DFT results

## InAlGaN3 [Cc]
r²SCAN+D3(BJ) results
mean electron mass: 0.21 electron masses

## tin(II) oxide [No. 31], 2D sheet, 3 layers
PBE+D3(BJ) results
mean electron mass: 0.33 electron masses

## CaCdC2O6 [R-3]
PBE+D3 results
mean electron mass: 0.85 electron masses

## W₂Mo₂SeTe₇ [No. 6]
LDA results
remark: doubtful
mean electron mass: 0.48 electron masses

## Hf₂SnGeO₈ [No. 71]
PBE results
mean electron mass: 0.32 electron masses

## Mg₂Zn₂SiGeO₈ [No. 8]
PBE results
mean electron mass: 0.33 electron masses

## ScInCd2Al2O8 [Pm]
r2SCAN results
mean electron mass: 0.34 electron masses

## HfZrSn₃S₅Se₅ [No. 156]
PBE+D3(BJ) results
mean electron mass: 0.59 electron masses

## InGaAl₄B₂P₈ [No. 6]
PBE results
mean electron mass: 0.36 electron masses

## MoSeTe [No. 51]
GLLB-SC results
mean electron mass: 0.67 electron masses

## alpha-SnSe [Pnma], sheet, 3 layers
optB88-vdW results
mean electron mass: 0.20 electron masses

## selenium disulphide [No. 5]
r²SCAN+D3(BJ) results
remark: doubtful: it relaxed to a cell whose proportions differ from the given one's by over 8%
mean electron mass: 0.87 electron masses

## CaHfO₂F₂ [No. 160]
PBEsol results
remark: doubtful
mean electron mass: 1.64 electron masses

## Mg₂CdHg₃S₆ [No. 8]
r2SCAN results
mean electron mass: 0.12 electron masses

## bismuth(III) bromide [No. 162], 2D sheet, 2 layers
rSCAN results
mean electron mass: 0.49 electron masses

## SnSiO₄ [No. 5]
rSCAN results
mean electron mass: 0.61 electron masses